Calculated properties

Calculations on a gallium-for-boron substitution (Ga_B) (9-fold site) in B4MoV2 (No. 71) (1 in 20) with SG4 yield a DOS within ~0.4 eV of EF of 0.433 states/eV per atom. With r2SCAN, we obtain for a neutral lanthanum-site vacancy (VLa) (next to 2 Al, 2 Bi and 8 La) in AlBiLa6 (No. 123) (32-atom cell) a mean radial shift ⟨Δr⟩ of the defect's first neighbours (negative if inward) of -0.148 Å and a maximum host-atom displacement of 0.405 Å. Calculations on an antimony-for-niobium substitution (SbNb) in tetragonal perovskite potassium metaniobate (25% Sb) with HSE06 yield a lattice parameter along the a axis of 3.969 Å, a c-axis length of 4.005 Å and an average distance from the impurity site to the 6 nearest atoms of 1.994 Å. Calculations on a gold-for-zinc substitution (AuZn) in LaSiZn (No. 187) (1 in 8) with PBEsol yield a DOS within ~0.4 eV of EF of 0.659 states/eV per atom. With HISS, we obtain for the (010) surface of Cd3Hg2S4Te (Imm2) (8.5 Å film) a calculated direct gap Eg,dir of 1.553 eV. With MACE-MPA-0 (machine-learned potential), we obtain for barium metatantalate (No. 162) a cell volume per atom of 16 A^3/atom. With r2SCAN, we obtain for HfNb2Mo (F-43m) a DOS within ~0.4 eV of EF of 1.355 states/eV per atom. With LDA, we obtain for an antimony-for-aluminum substitution (SbAl) (next to 6 Al and 6 Co) in Al5Co2 (No. 194) (1 in 20) (remark: doubtful: the average over energy may be far from the value at the Fermi level itself, and can even change the other way) a DOS within ~0.4 eV of EF of 0.324 states/eV per atom.